DFT results

Calculations on Nb2InB (R-3m) with DFT-r2SCAN yield an electron occupation of the 2p subshell per boron atom of 2.4 and a mean energy of the filled boron 2p states measured from the Fermi level of -3.00 eV. Calculations on Ti2VNi9 (P4/mmm) with r²SCAN with spin–orbit coupling yield an orbital moment per V atom (M ∥ c) of -0.018 μB and a V orbital moment for magnetization along the a axis of -0.014 μB. Calculations on Sc3Rh2PdSn3 (P-62m) with DFT-r2SCAN yield an electron occupation of the 5s subshell per tin atom of 1.4, a mean energy of the filled tin 5s states measured from the Fermi level of -8.07 eV, an electron occupation of the 5p subshell per tin atom of 3.0 and a mean energy of the filled tin 5p states measured from the Fermi level of -3.17 eV. With DFT-HSE06, we obtain for Na2CeBr6 (P-31c) a calculated electronic band gap of 2.66 eV. With DFT-r2SCAN, we obtain for Y3PdAl3Si2 (P-62m) an interband part of Im ε(ω) at a photon energy of 0.5 eV of 42, an interband part of Im ε(ω) at a photon energy of 0.75 eV of 14, an interband part of Im ε(ω) at a photon energy of 1 eV of 15, an interband part of Im ε(ω) at a photon energy of 1.25 eV of 20, an interband part of Im ε(ω) at a photon energy of 1.5 eV of 23 and an interband part of Im ε(ω) at a photon energy of 2 eV of 24. Calculations on NaNdO2 (I4_1/amd) with DFT-r2SCAN yield an average electron effective mass of 0.42 mₑ. Calculations on Cs2LiUCl6 (Fm-3m) with r²SCAN+U yield a VB1–VB2 splitting in the spin channel of the VBM of 0.00 eV. Calculations on Bi2B8O15 (P-1) with DFT-r2SCAN yield an electron effective mass mn* (density of states) of 3.0 mₑ, a NC (300 K) of 1.3e+20 cm^-3, a spacing of the two lowest CBs of 0.03 eV, a hole effective mass mh* of 2.2 mₑ, a valence band DOS mass of 2.3 mₑ and a VB effective density of states at 300 K of 9e+19 cm^-3. With DFT-r2SCAN, we obtain for ScCo3B2 (P6/mmm) a mean Bader basin volume V_Bader of Sc of 10.1 Å^3, a mean Bader basin volume V_Bader of Co of 11.4 Å^3 and a mean Bader basin volume V_Bader of B of 8.1 Å^3. Calculations on CdBeSe2 (I-42d) with r²SCAN with spin–orbit coupling yield a VB split-off energy of 0.39 eV, a VB spin splitting of 4 meV, a valence-band spin-splitting constant of 0.18 eV Å and a conduction-band spin splitting of 0.00 meV. Calculations on ScRuRhGa (F-43m) with DFT-r2SCAN yield an interband part of Im ε(ω) at a photon energy of 3 eV of 12 and an interband part of Im ε(ω) at a photon energy of 5 eV of 13. With DFT-r2SCAN, we obtain for CaScIn (P6_3/mmc) a volume of 26.6 Å^3/atom. With DFT-r2SCAN, we obtain for V5Mo2Rh (I4/mmm) an average interband contribution to Im(ε) in the 800–2500 nm range of 64. With DFT-r2SCAN, we obtain for 119Sn Mössbauer spectroscopy of LaRh5Sn2 (Immm) an isomeric shift of Sn referred to CaSnO3 or SnO2 of 1.63 mm/s, a Mössbauer quadrupole splitting of tin of -0.85 mm/s, a zz component of the Sn electric-field-gradient tensor in its principal axis system of 10.2 ×10²¹ V/m² and a (Vxx − Vyy)/Vzz at the Sn site of 0.17. With DFT-r2SCAN, we obtain for Sc11Rh4In9 (Cmmm) an electron occupation of the 5p subshell per indium atom of 2.5 and a mean energy of the filled indium 5p states measured from the Fermi level of -2.49 eV. With DFT-r2SCAN, we obtain for La8Ag2Al (C2/m) an elastic modulus c46 of -2.3 GPa. With r²SCAN+rVV10, we obtain for C12H16O5 (P-1) an energy above the convex hull of 338 meV per atom, an atomization energy per atom of 4.57 eV/atom and a density of 1.41 g/cm^3. Calculations on Sc2Pt2Ag (P4/mbm) with DFT-r2SCAN yield a N_3d(EF) of Sc in states/(eV·Sc atom) of 0.89, a N_5d(EF) of Pt in states/(eV·Pt atom) of 0.16 and a N_4d(EF) of Ag in states/(eV·Ag atom) of 0.038. Calculations on TaW (Imma) with DFT-r2SCAN yield an interband part of Im ε(ω) at a photon energy of 0.5 eV of 26, an interband part of Im ε(ω) at a photon energy of 0.75 eV of 34, an interband part of Im ε(ω) at a photon energy of 1 eV of 41, an interband part of Im ε(ω) at a photon energy of 1.25 eV of 33, an interband part of Im ε(ω) at a photon energy of 1.5 eV of 26 and an interband part of Im ε(ω) at a photon energy of 2 eV of 20. With DFT-r2SCAN, we obtain for dimolybdenum carbide (P-3m1) an interband part of Im ε(ω) at a photon energy of 0.5 eV of 45, an interband part of Im ε(ω) at a photon energy of 0.75 eV of 41, an interband part of Im ε(ω) at a photon energy of 1 eV of 29, an interband part of Im ε(ω) at a photon energy of 1.25 eV of 31, an interband part of Im ε(ω) at a photon energy of 1.5 eV of 41 and an interband part of Im ε(ω) at a photon energy of 2 eV of 27. Calculations on I-copper(I) tetrathiomolybdate (I-42m) with r²SCAN+rVV10 yield a ratio of bulk to shear moduli (K/G) of 1.49, a vl of 3.93 km s⁻¹, a transverse speed of sound of 2.34 km s⁻¹, an average sound speed v_avg of 2.59 km s⁻¹, a T_Debye of 280 K and a minimum lattice thermal conductivity κ_min of 0.63 W m-1 K-1. Calculations on FrAt2 (C2/m) with r²SCAN+rVV10 yield a calculated electronic band gap of 1.10 eV. Calculations on Ba4Co2S4I5 (I4/m) with DFT-r2SCAN yield a mean local plus induced spin moment per Co atom of 2.21 μB. Calculations on SrCaPbCl6 (P4_2nm) with r²SCAN+rVV10 yield a magnitude of e²qQ/h at the Ca site of 0.818 MHz, a highest-frequency Ca NQR line of 0.164 MHz, a zz component of the Pb electric-field-gradient tensor in its principal axis system of 5.41 ×10²¹ V/m² and a (Vxx − Vyy)/Vzz at the Pb site of 0.62. Calculations on KVP2S7 (C2) with DFT-r2SCAN yield an electron effective mass mn* (density of states) of 8.5 mₑ, a NC (300 K) of 6.2e+20 cm^-3, a CB1–CB2 separation within the CBM spin channel of 1.02 eV, a hole effective mass mh* of 8.6 mₑ, a valence band DOS mass of 5.5 mₑ and a VB effective density of states at 300 K of 3.3e+20 cm^-3. With DFT-r2SCAN, we obtain for Zr2IrGa8 (P4/mmm) an optical reflectivity R at 450 nm of 51 %, an optical reflectivity R at 550 nm of 55 %, an optical reflectivity R at 633 nm of 55 % and an optical reflectivity R at 650 nm of 55 %. Calculations on MgNbRuIr (F-43m) with DFT-r2SCAN yield an interband part of Im ε(ω) at a photon energy of 3 eV of 35 and an interband part of Im ε(ω) at a photon energy of 5 eV of 14. With DFT-r2SCAN, we obtain for Hf2Pd2In (P4/mbm) a bare Drude plasma energy of 3.95 eV, a minimum principal-axis bare plasma energy ħω_p,min of 2.53 eV, a lowest plasmon energy of 13.66 eV, a solar energy absorption of an opaque layer of 43 %, a visible light transmittance of a 10 nm film of 22 % and a hyperbolic spectral bandwidth Δ(ħω) of 0.00 eV. With DFT-r2SCAN, we obtain for Hf3TiN (Pm-3m) a d ln M/d ln V of 2.70 and a bulk modulus of elasticity of 154 GPa. Calculations on BaGa2Te2S2 (Cccm) with r²SCAN+rVV10 yield a ratio of bulk to shear moduli (K/G) of 1.84, a vl of 3.37 km s⁻¹, a transverse speed of sound of 1.89 km s⁻¹, an average sound speed v_avg of 2.11 km s⁻¹, a T_Debye of 200 K and a minimum lattice thermal conductivity κ_min of 0.40 W m-1 K-1. With DFT-r2SCAN, we obtain for HgHfGeO5 (C2/c) a calculated electronic band gap of 2.42 eV. Calculations on AgUO2(AsO4) (P-1) with DFT-r2SCAN yield a formation energy per atom of -2.02 eV/atom.